Ca1 Ga2 N1 P3 Si1 (space group Cm, #8) | OFR2 | formation energy -0.54 eV atom⁻¹
Pb2Zn5S5Te2 (space group R3m) | PET-OMat-S (machine-learned potential) | formation energy -0.51 eV atom⁻¹
Cu1 Mg1 Pt1 Sb1 (space group F4̄3m, #216) | r2SCAN+SOC | formation energy -0.24 eV atom⁻¹
La1 Ru1 Sn1 (space group P4/nmm, #129) | rev-vdW-DF2 | formation energy -0.40 eV atom⁻¹
Cl4 K2 O2 Os1 (space group I4/mmm, #139) | r2SCAN+D3(BJ)-ATM | formation energy -1.52 eV atom⁻¹
Ba1 Rb2 Se4 Th1 (space group P2/m, #10) | PET-OMat-S (machine-learned potential) | formation energy -1.68 eV atom⁻¹
Al1 Cu1 Ru1 (space group Cmcm, #63) | DFT (r2SCAN) | formation energy -0.20 eV atom⁻¹
Nb2GaC (space group R3m) | vdW-DF2 | formation energy -0.46 eV atom⁻¹
Al1 In2 N1 Sb2 (space group P3m1, #156) | DFT (PBEsol) | formation energy 0.08 eV atom⁻¹
ordered InAs₀.₅Sb₀.₅ (space group R3m, #160) | PET-MAD-S 1.6 (machine-learned potential) | formation energy -0.29 eV atom⁻¹
In1 N1 Sc2 Y1 (space group P4/mmm, #123) | DFT (PBEsol) | formation energy -1.17 eV atom⁻¹
YCdCu (space group I4mm) | DFT (PBEsol) | formation energy -0.17 eV atom⁻¹